| Crystal | Space group | Case | Method | Remark | Result |
|---|---|---|---|---|---|
| RuNbO4 (ruthenium niobium oxide) | P-42_1m | - | PBEsol | - | electronic DOS in a window of about ±0.4 eV centered on the Fermi energy 0.352 states/eV per atom; Voigt–Reuss–Hill shear modulus 109.9 GPa; E_Hill 290.4 GPa; elastic stiffness coefficient c11 358.5 GPa; elastic stiffness coefficient c12 267.1 GPa; elastic stiffness coefficient c13 198.9 GPa |
| ZrRu3C (zirconium ruthenium carbide) | Pm-3m | - | LDA | - | electronic DOS in a window of about ±0.4 eV centered on the Fermi energy 0.346 states/eV per atom |
| Ta3Nb4N7 (tantalum niobium nitride) | Amm2 | - | HSE06 | - | electronic DOS in a window of about ±0.4 eV centered on the Fermi energy 0.033 states/eV per atom |
| TiIrPdCu | F-43m | - | optPBE-vdW | - | electronic DOS in a window of about ±0.4 eV centered on the Fermi energy 0.396 states/eV per atom |
| Mg-La-Bi compound MgLa14Bi | P4/mmm | neutral lanthanum vacancy (site 4 of 5), 32-atom cell | HSE06 | - | electronic DOS in a window of about ±0.4 eV centered on the Fermi energy 1.175 states/eV per atom |
| nine-layer rhombohedral BaRuO3 | - | lanthanum incorporated on the barium sublattice (site 2 of 2), 1 in 6 | SOGGA | - | electronic DOS in a window of about ±0.4 eV centered on the Fermi energy 0.590 states/eV per atom |
| Al3 Ga3 N5 Sb1 | P3m1 | - | r2SCAN+rVV10 | - | electronic DOS in a window of about ±0.4 eV centered on the Fermi energy 0.088 states/eV per atom |
| Hf-Fe-Al compound HfFeAl5 | P4/mmm | - | mBEEF | - | electronic DOS in a window of about ±0.4 eV centered on the Fermi energy 0.392 states/eV per atom |
| Pt-Cu compound Pt7Cu2 | P-31m | neutral platinum vacancy (next to 6 Cu and 6 Pt), 27-atom cell | r2SCAN | - | electronic DOS in a window of about ±0.4 eV centered on the Fermi energy 1.023 states/eV per atom |
| CuNi5Te8 (copper nickel telluride) | I-4m2 | neutral nickel vacancy (4-fold site), 28-atom cell | r2SCAN+rVV10 | - | electronic DOS in a window of about ±0.4 eV centered on the Fermi energy 0.577 states/eV per atom |
| CdPb3S4 (cadmium lead sulfide) | Pm-3m | - | rev-vdW-DF2 | - | electronic DOS in a window of about ±0.4 eV centered on the Fermi energy 0.128 states/eV per atom; ω_max(Γ) of the simulation cell 148.9 cm⁻¹ |
| TiO (titanium oxide) | P-62m | magnesium incorporated on the titanium sublattice (6-fold site), 1 in 18 | HSE06 | - | electronic DOS in a window of about ±0.4 eV centered on the Fermi energy 0.129 states/eV per atom |
| Ag-Cu-In compound AgCu8In3 | Cm | - | HSE12s | - | electronic DOS in a window of about ±0.4 eV centered on the Fermi energy 0.309 states/eV per atom |
| BaScB2O6 | R-3 | Ge substituting for B, 1 in 8 | r2SCAN+D3(BJ)-ATM | - | electronic DOS in a window of about ±0.4 eV centered on the Fermi energy 0.404 states/eV per atom |
| Zr3IrN (zirconium iridium nitride) | Cmcm | neutral boron interstitial, 30-atom cell | AM05 | - | electronic DOS in a window of about ±0.4 eV centered on the Fermi energy 0.621 states/eV per atom |
| Co2AlSi2 (cobalt aluminum silicide) | P-3m1 | - | LDA | - | electronic DOS in a window of about ±0.4 eV centered on the Fermi energy 0.339 states/eV per atom |
| C2 Ge1 Si4 | Cm | - | PBEsol | - | electronic DOS in a window of about ±0.4 eV centered on the Fermi energy 0.206 states/eV per atom |
| Pt2Ge (platinum germanide) | P31m | - | PBEsol | - | electronic DOS in a window of about ±0.4 eV centered on the Fermi energy 0.215 states/eV per atom |
| CaZn | R-3m | Al substituting for Zn, 1 in 14 | HSE06 | - | electronic DOS in a window of about ±0.4 eV centered on the Fermi energy 0.593 states/eV per atom |
| D019 MoIr3 | - | strontium incorporated on the molybdenum sublattice, 1 in 6 | r2SCAN | - | electronic DOS in a window of about ±0.4 eV centered on the Fermi energy 0.524 states/eV per atom |
| Ba-Ag-Al-Sn compound Ba2Ag3Al4Sn | P-4m2 | neutral aluminum vacancy (site 1 of 3), 30-atom cell | PBEsol | doubtful: it relaxed to a cell whose proportions differ from the given one's by over 8% | electronic DOS in a window of about ±0.4 eV centered on the Fermi energy 0.545 states/eV per atom |
| Ir3InB (iridium indium boride) | Pm-3m | - | vdW-DF3-opt1 | - | electronic DOS in a window of about ±0.4 eV centered on the Fermi energy 0.411 states/eV per atom |
| Pd7Te (palladium telluride) | Fm-3m | neutral palladium vacancy (next to 12 Pd), 32-atom cell | optB86b-vdW | - | electronic DOS in a window of about ±0.4 eV centered on the Fermi energy 1.259 states/eV per atom |
| Pd-Au-Bi compound Pd4Au4Bi | C2/m | - | HISS | - | electronic DOS in a window of about ±0.4 eV centered on the Fermi energy 0.269 states/eV per atom |
| BaNiGe (barium nickel germanide) | Pnma | - | HISS | - | electronic DOS in a window of about ±0.4 eV centered on the Fermi energy 0.377 states/eV per atom |
| Mg2Ag3In | Cmmm | neutral C interstitial, 36-atom cell | HISS | - | electronic DOS in a window of about ±0.4 eV centered on the Fermi energy 0.221 states/eV per atom |
| As1 Bi1 La4 Se2 | P2/m | neutral native bismuth interstitial, 32-atom cell | r2SCAN | - | electronic DOS in a window of about ±0.4 eV centered on the Fermi energy 0.438 states/eV per atom |
| Ti5Se8 | C2/m | neutral Se vacancy (site 1 of 3), 26-atom cell | rev-vdW-DF2 | - | electronic DOS in a window of about ±0.4 eV centered on the Fermi energy 0.827 states/eV per atom |
| K2AgVCl6 (potassium silver vanadium chloride) | P-3m1 | neutral potassium vacancy, 30-atom cell | HSE06 | - | electronic DOS in a window of about ±0.4 eV centered on the Fermi energy 0.237 states/eV per atom; spin polarisation near the Fermi level 64.25 %; cell spin magnetic moment 5 μ_B; highest spin moment of any atom 1.726 μ_B |
| Ba8La | I4/mmm | neutral Ba vacancy (next to 11 Ba and 1 La), 27-atom cell | HSE06 | - | electronic DOS in a window of about ±0.4 eV centered on the Fermi energy 1.536 states/eV per atom |
| Ni2AuSn | I4/mmm | - | SG4 | - | electronic DOS in a window of about ±0.4 eV centered on the Fermi energy 0.567 states/eV per atom |
| MoAl5 | C2/c | Y substituting for Mo, 1 in 6 | r2SCAN+D3(BJ) | - | electronic DOS in a window of about ±0.4 eV centered on the Fermi energy 0.246 states/eV per atom |